Simulation summary

r2SCAN+rVV10 gives La4S2Br3 (P-3m1) a work function of the lowest termination of the easiest face of 4.05 eV.